Computed values

[HSEsol] chalcopyrite AgAlSe2: formation energy = -0.75 eV per atom
[DFT-r2SCAN] CoMnFe2O6 [No. 146]: formation energy = -1.67 eV per atom
[r2SCAN+rVV10] CaSiS3 [No. 19]: formation energy = -1.41 eV per atom
[DFT-PBE] LiInI4 [No. 5]: formation energy = -0.77 eV per atom